clean Ru(0001), reaction HfCl4 → HfCl3* + Cl* at a full inhibitor layer of butanethiol (bound by BuSH → C4H9S* + ½ H2; 5.7 per nm²), less one molecule per cell,, simulation cell cross-section 1.57 nm² by r2SCAN+rVV10 => Bader charge of the reacting Hf atom at the transition state 2.17 e, Bader charge of the reacting Cl atom at the transition state -0.53 e
the gas-phase reaction La(acnac)3 → La(acnac)2 + acnac, acnac: 4-methylamino-3-penten-2-onato by a collision-limit estimate on r2SCAN-D4//PBE0-D3(BJ) (remark: not checked against measurements; the functionals disagree widely) => log10 of an upper bound on the high-pressure rate constant in s⁻¹ (200 °C) -25.9, log10 of an upper bound on the high-pressure rate constant in s⁻¹ (300 °C) -17.7, log10 of an upper bound on the high-pressure rate constant in s⁻¹ (400 °C) -12.0